Computed values

With DFT (LDA), we obtain for ordered Mg0.5Zn0.5O in P-4m2 ((001)-plane biaxial strain: +0.5%) an energy relative to the unstrained cell of 0.166 meV/atom and a mean in-plane stress, positive in tension of 0.444 GPa.